BaSi (space group Pnma), neutral vacancy on the Ba sublattice (V<sub>Ba</sub>), silicon-rich, 32 atoms/cell by HSE (remark: doubtful: it includes the strain energy of another functional's geometry) -> formation energy 1.20 eV